Task: estimate the r2SCAN result for an O atom (bonded to 4 In at 2.17 to 2.26 Å) in amorphous In-Ga mixed oxide with a molar In-to-Ga ratio of 2:1 (quenched, defect-free, sample ID 7) (remark: such values missed their lab check; a learned potential made the glass).
Answer: quadrupole coupling C_Q of ¹⁷O -2.93 MHz and field-gradient asymmetry η 0.60

Task: estimate the r2SCAN+rVV10 result for the ligand transfer O* + SOCl2 → O-SOCl* + Cl*, which hands Cl to a top Ni atom (originally bonded to 5 O) on NiO(100) at zero adsorbate coverage (cell area 1.38 nm²) (remark: the saddle covers only a later part of the step; the saddle may be that of another motion).
Answer: Bader charge of the reacting Ni atom at the transition state 1.24 e, Bader charge of the reacting O atom at the transition state -1.34 e, Bader charge of the reacting S atom at the transition state 2.20 e and Bader charge of the reacting Cl atom at the transition state -0.67 e

Task: estimate the r2SCAN ΔSCF result for an osmium dopant on a gallium site (Os_Ga) in gallium arsenide (GaAs) (charge +1, atom: Ga with 4 As at 2.44 to 2.50 Å, 4.0 Å from the defect) (remark: such values missed their lab check, which had only other elements; one k-point can split like atoms by about 0.3 eV).
Answer: core-level Ga 2p binding-energy shift (relative to the perfect crystal) 0.15 eV, initial-state part of the Ga 2p shift (relative to the perfect crystal) 0.21 eV and final-state (screening) part of the Ga 2p shift (relative to the perfect crystal) -0.06 eV

Task: estimate the r2SCAN result for an O atom (bonded to 1 In and 3 Zn; to 2 In and 2 Zn without the defect; 3.63 Å from the defect) at interstitial H (charge -1; as H on metal; nearest metals Zn at 1.7 Å, In at 1.9 Å, Zn at 2.7 Å, Zn at 2.8 Å and Zn at 3.0 Å) in amorphous In-Zn mixed oxide with a molar In-to-Zn ratio of 1:5 (remark: not checked against measurements; a learned potential made the glass; usually not the lowest form at this charge; includes a lasting rearrangement of the glass; without the cell's charged background, about 0.2 eV higher per unit of positive charge; with the core hole its sign may differ).
Answer: initial-state O 1s binding-energy shift (relative to its element's mean in the defect-free film) -0.52 eV and initial-state O 1s binding-energy shift (relative to the same atom without the defect) -0.32 eV